{"formula": "cyclo[CH2CH2CH2CH2CH]* on Al-terminated RuAl(100)", "xc": "optB88-vdW//rev-vdW-DF2", "remark": "the same calculation in rev-vdW-DF2 missed its lab check", "E_f (vs. CH4(g), H2(g)) [eV]": 3.19}
{"formula": "gas-phase reaction MoCl5 + cyclo[CH2SiH2CH2SiH2] → Mo(CH2SiH2CH2SiH2Cl)Cl4", "case": "second reactant: a molecular model of a carbosilane ring of two Si; surface modeled: a low-k organosilicate", "xc": "PW6B95-D3(BJ)//ωB97X-D3(BJ) (ωB97X-V for some structures)", "remark": "not checked against measurements", "enthalpy barrier at 298 K with respect to the free reactants on the doublet potential energy surface [kJ/mol]": 65.3}
{"formula": "reaction Ti(N(CH3)2)3* → Ti(N(CH3)2)2* + N(CH3)2* on N/Ti-terminated TiN(100)", "xc": "harmonic transition-state theory on optB88-vdW//rev-vdW-DF2", "remark": "the same calculation in rev-vdW-DF2 missed its lab check on barriers", "log10(k_f/s⁻¹) at 200 °C": -2.8, "log10(k_f/s⁻¹) at 300 °C": 0.0, "log10(k_f/s⁻¹) at 400 °C": 2.0, "log10 k_b (s⁻¹ per site, unit coverages) at 300 °C": 5.0}
{"formula": "one Li atom on free-standing monolayer 1H-WSe2 with one Se vacancy in the upper face", "xc": "r2SCAN+rVV10", "remark": "this method missed its lab check; the path crosses beside the opening", "energy of the transition state for crossing the sheet, with the free atom as zero [eV]": 1.48, "energy at the through-sheet saddle point with respect to bulk lithium [eV]": 3.10, "E_TS for penetration vs. adatom on the pristine sheet [eV]": 2.68}
{"formula": "β-Si3N4(0001) with surface densities of 6.0 NH2/nm² and 6.0 NH/nm²", "case": "etch step (*N)2SiF2 + HF(g) → (*N)SiF3 + *NH (HF breaking the Si-N back bond; once the site has reacted with 1 HF; the site also has a dative bond to *NH2), 1.50 nm² surface cell", "xc": "r2SCAN+rVV10", "Bader charge on the reacting N atom in the transition state [e]": -2.25, "Bader charge on the reacting Si atom in the transition state [e]": 3.27, "Bader charge on the reacting F atom in the transition state [e]": -0.79, "Bader charge on the reacting H atom in the transition state [e]": 0.61}
{"formula": "Σ33 (225)[1-10] symmetric tilt grain boundary in rock-salt MgO", "xc": "DFT (r2SCAN)", "remark": "not checked against measurements", "work of separation W_sep to relaxed, clean crystal surfaces [J/m^2]": 4.27, "ideal work of cleavage of the bulk crystal on the GB planes [J/m^2]": 6.86}
{"formula": "gaseous GeCl3(NSi2H6)", "case": "name: trichloro(disilylamino)germane", "xc": "ωB97M-V//ωB97X-D3(BJ)", "Cl 3p character of the added electron's orbital in the geometry-optimised anion [%]": 45, "Ge 4s character of the added electron's orbital in the geometry-optimised anion [%]": 28, "Ge 4p character of the added electron's orbital in the geometry-optimised anion [%]": 18, "RMS radius of the excess-electron orbital in the relaxed anion [Å]": 2.2}
{"formula": "gas-phase oxidative addition Ir(EtCp) + NH3 → IrH(EtCp)(NH2)", "xc": "transition-state theory with Eckart tunneling on PW6B95-D3(BJ)//ωB97X-D3(BJ)", "remark": "the same calculation in ωB97M-V missed its lab check on rates; in ωB97M-V at 300 °C it's limited by collisions, so only an upper bound; needs a change of spin, so may be far slower; overstated, as the saddle lies below the reactants; may be far slower at low pressure; strong spin-orbit coupling is left out", "triplet-channel log₁₀[k_∞(100 °C)/(cm³ molecule⁻¹ s⁻¹)]": -9.3, "triplet-channel log₁₀[k_∞(200 °C)/(cm³ molecule⁻¹ s⁻¹)]": -9.2, "triplet-channel log₁₀[k_∞(300 °C)/(cm³ molecule⁻¹ s⁻¹)]": -9.2, "triplet-channel log₁₀[k_∞(400 °C)/(cm³ molecule⁻¹ s⁻¹)]": -9.3}
{"formula": "the aqueous cleavage of the Ge-Si bond of Ge(SiH3)(OH)2-SiH3 (a cluster model of SiGe) by water (helped by NH3)", "case": "3 further explicit waters, etchant at 1 mol/L, associative path", "xc": "ωB97M-V/SMD//B3LYP-D4", "remark": "this method missed its lab check; ωB97M-V's barriers for Ge and SiGe are far above those from measured etch rates", "Gibbs free energy of activation ΔG‡ at 25 °C for the greatest climb from the reactants or any previously reached minimum [kJ/mol]": 111.4, "base-10 logarithm of the per-bond Eyring rate in s⁻¹ at 25 °C and an etchant concentration of 1 mol L⁻¹": -6.7, "log k_2 (Eyring, per bond, k_2 in M⁻¹ s⁻¹, 25 °C, infinite dilution)": -6.7}
{"formula": "reaction SiH3CH3* → CH3* + SiH3* on Si-terminated IrSi(011) (axes b < a < c) precovered with 3.2 (Cp) per nm²", "case": "surface cell area 1.57 nm²", "xc": "optB88-vdW//rev-vdW-DF2", "remark": "the same calculation in rev-vdW-DF2 missed its lab check on clean surfaces' barriers; only an estimate, as no saddle converged", "intrinsic activation energy of the surface step, from the adsorbed reactant [eV]": 2.27, "reverse barrier referenced to the products adsorbed separately [eV]": 3.47, "saddle-point energy with respect to the gaseous reactant [eV]": 1.85}
{"formula": "α-cristobalite SiO2(101) surface with a single-silanol density of 4.9 nm⁻²", "case": "reaction Ru(chd)(CO)3 → Ru(chd)(CO)2* + CO (neutral ligand's displacement; chd = 1,3-cyclohexadiene), 1.63 nm² surface cell", "xc": "transition-state theory on ωB97M-V//r2SCAN+rVV10", "remark": "not checked against measurements", "log10 of the rate constant in s⁻¹ from the adsorbed state at 100 °C": -5.1, "log10 of the rate constant in s⁻¹ from the adsorbed state at 200 °C": -1.0, "log10 of the rate constant in s⁻¹ from the adsorbed state at 300 °C": 1.6, "log10 of the rate constant in s⁻¹ from the adsorbed state at 400 °C": 3.4}
{"formula": "Zn solute at the Cu(111)∥BLG coincidence-lattice interface", "case": "1 solute per 0.66 nm², 12:13 surface-cell coincidence, twist 16.1°, graphene strain -1.5% and -1.5%", "xc": "RPBE+D4", "remark": "not checked against measurements; an idealized interface, with no sites tried inside the graphene", "energy change on moving the solute from a substitutional site in bulk Cu to the most stable segregation site [eV]": -0.29}
{"formula": "aqueous conversion of [Hf(C2H4NO2)2(OH)2(H2O)] (pentagonal bipyramidal, singlet, ligand bound by 2 amine N and 2 carboxyl O) to [Hf(C2H4NO2)(C2H5NO2)(OH)3] (octahedral, singlet, ligand bound by 1 amine N and 2 carboxyl O, protonated at amine N)", "case": "balanced by liquid water; ligand, in any protonation state: glycinate", "xc": "r2SCAN-D4/SMD//B3LYP-D4 with no outer waters", "remark": "not checked against measurements", "ΔG⦵ at 25 °C [kJ/mol]": -5.3}
{"formula": "clean Si(001)-(2×1) terraces separated by rebonded SB steps", "case": "reaction GeH4(g) → GeH3* + H* (dissociative adsorption) at two neighbouring rebonded atoms at a step's foot (bare Si and bare Si), 4.73 nm² surface cell", "xc": "rev-vdW-DF2//r2SCAN+rVV10", "remark": "r2SCAN+rVV10 missed its lab check on barriers; other bonds change too; the steps were kept buckled, though a level form with spins is lower in some methods", "transition-state energy relative to the adsorbed state [eV]": 0.22}
{"formula": "an isolated pair of neutral Se and I atoms", "case": "lowest electronic state found", "xc": "scalar-relativistic r2SCAN", "HOMO level at 0.3 Å separation [eV]": -3.32, "HOMO level at 0.35 Å separation [eV]": -2.35, "HOMO level at 0.4 Å separation [eV]": -2.58, "HOMO level at 0.45 Å separation [eV]": -3.52, "HOMO level at 0.5 Å separation [eV]": -3.40, "HOMO level at 0.6 Å separation [eV]": -3.83}
{"formula": "Ge(100) (clean, p(2×2), buckled dimers)", "case": "etch step Br2(g) → 2 Br (each on 1 Ge) (Br2 breaking its Br-Br bond), 1.28 nm² surface cell", "xc": "HSE06-D3(BJ)//r2SCAN+rVV10", "remark": "not checked against measurements", "product energy minus the sum of the isolated reactant energies [eV]": -3.87}
{"formula": "the reaction CHCHCH* → C2H2* + CH* on Si-terminated tetragonal MoSi2(112)", "xc": "optB88-vdW//rev-vdW-DF2", "remark": "the same calculation in rev-vdW-DF2 missed its lab check; the surface itself rearranges", "intrinsic activation energy of the surface step, from the adsorbed reactant [eV]": 1.17}
{"formula": "underdense amorphous InGaZnO4 of density 5.53 g/cm³", "case": "O atom (bonded to 1 In, 1 Ga and 2 Zn at 1.83 to 2.19 Å), pristine structure from quench run 8", "xc": "LAK on r2SCAN geometries", "remark": "such values missed their lab check; a learned potential made the glass", "¹⁷O quadrupole coupling C_Q (eQV_zz/h) [MHz]": -2.00}
{"formula": "Cl⁻ production by DEA to gas-phase SnCl2(C2H4) with SnCl(C2H4) as the neutral fragment", "xc": "PBE0-D3(BJ)//ωB97X-D3(BJ)", "remark": "not checked against measurements", "0 K thermochemical limit for the reaction [eV]": 0.14}
{"formula": "gaseous IrF3⁺", "case": "doublet, cation of: iridium trifluoride", "xc": "ωB97X-D3(BJ)", "remark": "a ground state's spin is unsure", "center-to-ligand Ir-F separation [Å]": 1.785, "bond angle ∠(F–Ir–F) [degrees]": 120}
{"formula": "Σ5 (001) twist grain boundary in rock-salt TaC", "xc": "DFT (PBEsol)", "remark": "not checked against measurements", "separation energy [J/m^2]": 1.11}
{"formula": "a free-standing (110) film of 3 cation layers cut from monoclinic (P21/c) ZrO2", "case": "bare", "xc": "one-shot HSE06 on r2SCAN+rVV10 orbitals and geometries", "remark": "this method missed its lab check; the k-mesh can miss a band edge", "ionisation energy I from bulk E_v at the face with higher E_vac [eV]": 6.79, "bulk-referenced ionization potential on the side with the lower vacuum level [eV]": 6.69}
{"formula": "Mo(110)-(2×1)-O (θ = 1/2, 3-fold hollow sites)", "case": "adsorbed product of the step SiMe3(NMe2) → SiMe3* + NMe2*, adsorbed at an areal density of 0.89/nm²", "xc": "r2SCAN on r2SCAN+rVV10 geometries", "remark": "the product may have lower forms", "post-adsorption work function φ [eV]": 3.95}
{"formula": "nitrogen incorporated in place of oxygen in an amorphous oxide of In, Ga and Zn in the atomic ratio 3:2:1", "case": "O site, originally CN = 3 with r(O–Ga) = 1.85, 1.88 Å and r(O–In) = 2.20 Å, E_C − E_F = 0, w.r.t. ½N2 and ½O2", "xc": "DFT (r2SCAN)", "remark": "a learned potential made the glass; not checked against measurements, and a related check on crystals missed; one site in one model", "E^f (q = +1) [eV]": 5.23, "E^f (q = -1) [eV]": 4.32}